compound; case; theory; remark; adsorption energy E_ads (negative = exothermic) [eV]
CpH adsorbed on α-cristobalite SiO2(101) with 4.9 single silanols per nm²; coverage 0.61 per nm², intact; RPBE-D3//r2SCAN+rVV10; the same calculation in r2SCAN+rVV10 missed its lab check; -0.52